DFT results

| Formula | Space group | System | Functional | Result |
|---|---|---|---|---|
| CeRuPO | P4/nmm, no. 129 | - | r²SCAN | logarithmic volume derivative of the magnetic moment 2.27 |
| Zr₆CrAl₂ | P6̄2m, no. 189 | - | r²SCAN + spin-orbit coupling | magnetic anisotropy constant K 0.053 MJ/m³; E_MAE 0.063 meV per magnetic atom |
| HgCdIn₂I₄ | C2/m, no. 12 | - | r²SCAN+rVV10 | Vzz at the Hg nucleus 6.17 ×10²¹ V/m²; ηQ(Hg) 0.52; absolute value of the nuclear quadrupole coupling constant of mercury 57.8 MHz; Hg NQR frequency ν_NQR (highest line) 30.2 MHz |
| α-quartz GeO₂ | - | F_O-P_Ge associate | r²SCAN | pairing energy for (F_O–P_Ge)•• from F_O• + P_Ge• (positive means attraction) -0.54 eV |